cubic calcium ferrate(IV) [#221], cell parameters taken from SrFeO₃
functional: MACE-MPA-0 (machine-learned potential)
remark: without LO-TO splitting
highest zone-center phonon: 462 cm⁻¹